Simulation summary

crystal; space group; system; theory; remark; result
Rh4CuZn3; I4/mmm, #139; neutral Rh_Zn (site 2 of 2), 32 atoms per supercell; BEEF-vdW; -; average DOS within approximately ±0.4 eV of the Fermi level 1.075 states/eV per atom
Sr2TiTaO6; Fm-3m; Rb substituting for Sr, 1 in 8; GGA-PBEsol; -; average DOS within approximately ±0.4 eV of the Fermi level 0.177 states/eV per atom
Fe2TlSe2; I4/mmm, #139; Zn_Fe, 1/10 substitution; MGGAC; doubtful: the cells may differ in a second way, such as a distortion that only some of them made, so their differences needn't come from the stated change; "average DOS within approximately ±0.4 eV of the Fermi level 0.240 states/eV per atom; electron spin polarization in an energy window around E_F -99.30 %"
LaYInGa; P4mm, #99; neutral La_Y, 32 atoms per supercell; DFT-LDA; -; average DOS within approximately ±0.4 eV of the Fermi level 0.626 states/eV per atom
Ag2AsS3; Cm, #8; -; HSE; -; average DOS within approximately ±0.4 eV of the Fermi level 0.089 states/eV per atom
TaPt12In3; P4/mmm, #123; -; HSE; -; average DOS within approximately ±0.4 eV of the Fermi level 0.411 states/eV per atom
Sc4InGeC2; P-6m2, #187; neutral Sc_Ge, 32 atoms per supercell; MS-B86bl; -; average DOS within approximately ±0.4 eV of the Fermi level 0.496 states/eV per atom
Nb2Mo2S7Se; P3m1; -; DFT-LDA; -; average DOS within approximately ±0.4 eV of the Fermi level 0.371 states/eV per atom